With r²SCAN+rVV10, we obtain for single-layer SnS-type SiGeTe$_{2}$ with upper Si/Te and lower Ge/Te atoms (off-centring reoriented along the zigzag axis, fixed polar-form cell) (remark: not checked against measurements; the gap closes away from the polar form, so it's sensitive to the k-mesh; the gap closes, so it's sensitive to the k-mesh) an energy difference ΔE relative to the polar phase of 105.03 meV per 4-atom cell.